Calculated properties

Compound & Symmetry & System & Method & Result \\
\hline
pyrochlore Y2Ge2O7 & Fd-3m & Rh on Ge's site & r²SCAN, against HSE06's band edges & depth of the donor charge transition level from the CBM 3.45 eV; acceptor level above the VBM 2.61 eV; depth of the deepest CTL from the closest band edge 2.58 eV \\
SrCa$_{3}$O$_{4}$ & Pm-3m & Zn$_{i}$ defect & r²SCAN, against HSE06's band edges & depth of the donor charge transition level from the CBM 1.19 eV; acceptor level above the VBM 4.16 eV; depth of the deepest CTL from the closest band edge 1.19 eV \\
AgZn3GaS5 & P1 & Sn on Ga's site & r²SCAN, against HSE06's band edges & depth of the donor charge transition level from the CBM 0.82 eV; acceptor level above the VBM 2.20 eV; depth of the deepest CTL from the closest band edge 0.82 eV \\
Zn$_{2}$SiO$_{4}$-IV & - & N$_{i}$ defect & r²SCAN, against HSE06's band edges & depth of the donor charge transition level from the CBM 2.85 eV; acceptor level above the VBM 3.22 eV; depth of the deepest CTL from the closest band edge 1.80 eV \\
trigonal Te & - & Co$_{i}$ defect & r²SCAN+rVV10, against HSE06's band edges & depth of the donor charge transition level from the CBM 0.16 eV; depth of the deepest CTL from the closest band edge 0.16 eV \\
CaIrO3-type MgGeO$_{3}$ & - & Cu$_{i}$ defect & r²SCAN, against HSE06's band edges & depth of the donor charge transition level from the CBM 0.61 eV; depth of the deepest CTL from the closest band edge 1.30 eV; acceptor level above the VBM 4.67 eV \\
BaAlBO$_{4}$ & Cm & Co$_{Al}$ defect & r²SCAN, against HSE06's band edges & depth of the donor charge transition level from the CBM 4.39 eV; acceptor level above the VBM 2.96 eV; depth of the deepest CTL from the closest band edge 2.96 eV \\
LiNbO3-type ZnTiO3 & R3c & Cr on Ti's site & r²SCAN, against HSE06's band edges & depth of the donor charge transition level from the CBM 3.01 eV; acceptor level above the VBM 1.96 eV; depth of the deepest CTL from the closest band edge 1.96 eV \\
Ba$_{2}$SiTe$_{4}$ & P2$_{1}$/m & Co$_{i}$ defect & r²SCAN+rVV10, against HSE06's band edges & depth of the donor charge transition level from the CBM 0.59 eV; acceptor level above the VBM 1.70 eV; depth of the deepest CTL from the closest band edge 0.59 eV \\
Ag$_{3}$SbS$_{4}$ & Pmn2$_{1}$ & Ti$_{Ag}$ defect & r²SCAN, against HSE06's band edges & depth of the donor charge transition level from the CBM 0.43 eV; acceptor level above the VBM 0.76 eV; depth of the deepest CTL from the closest band edge 0.43 eV \\
fergusonite LuTaO$_{4}$ & C2/c & Lu$_{Ta}$ defect & r²SCAN, against HSE06's band edges & depth of the donor charge transition level from the CBM 4.98 eV; depth of the deepest CTL from the closest band edge 1.61 eV \\
HfZrO$_{4}$ & P-4m2 & Na$_{i}$ defect & r²SCAN, against HSE06's band edges & depth of the donor charge transition level from the CBM 0.75 eV; acceptor level above the VBM 5.22 eV \\